Cu₂Te₄W (space group P4̄2m) by r²SCAN+rVV10 and r²SCAN -> largest shear thickness coupling k2 0.6 %, largest clamped film e31f 0.16 C/m², largest harvesting figure 0.31 GPa
MgAl2GeN4 (space group I-42m) by r2SCAN -> largest longitudinal e 0.63 C/m², largest longitudinal d 2.0 pC/N, largest shear d 4.3 pC/N, size of hydrostatic d 0.0 pC/N, largest longitudinal g 26.1 mV m/N, largest thickness coupling k2 1.3 %
Si₂Y (space group P6/mmm), T/K = 300 by r2SCAN -> median free path (heat carriers) 5.1 nm, median speed (heat carriers) 3.1 km/s, median lifetime (heat carriers) 1.2 ps
Hf₂N₄Zr (space group Cmcm), p-type conduction by HSE06 with spin–orbit coupling -> highest power factor over relaxation time (300 K) 7.8 ×10¹⁰ W/(m K² s), highest power factor over relaxation time (600 K) 20 ×10¹⁰ W/(m K² s), highest power factor over relaxation time (900 K) 37 ×10¹⁰ W/(m K² s)
CoInLa₂O₆ (space group P2₁/c), T/K = 600 by r²SCAN+U -> lattice thermal conductivity 2.3 W/(m K), isotopically pure lattice thermal conductivity 2.3 W/(m K), lattice thermal conductivity in 100 nm grains 2.0 W/(m K), lattice thermal diffusivity 0.75 mm²/s, isochoric heat capacity 3.12 MJ/(m³ K), heat capacity weighted anharmonic linewidth percent of frequency 5.5
AgBaGdS₃ (space group Cmcm) by r²SCAN+rVV10 -> mean on site force constant (Ag) 77 N/m, mean on site force constant (Ba) 63 N/m, mean on site force constant (Gd) 120 N/m, mean on site force constant (S) 98 N/m
H₂MgO₆Se₂ (space group P2₁/c), electrons as charge carriers by r²SCAN with spin–orbit coupling -> Seebeck coefficient at 900 K (doping 1e+18 per cm³) -739 μV/K, Seebeck coefficient at 900 K (doping 1e+19 per cm³) -541 μV/K, Seebeck coefficient at 900 K (doping 1e+20 per cm³) -345 μV/K, Seebeck coefficient at 900 K (doping 1e+21 per cm³) -163 μV/K
BaTe₄U (space group C2/m), T/K = 300 by r²SCAN+rVV10 -> frequency below which heat is carried in 100 nm grains (50%) 41 cm-1, frequency below which heat is carried in 100 nm grains (90%) 93 cm-1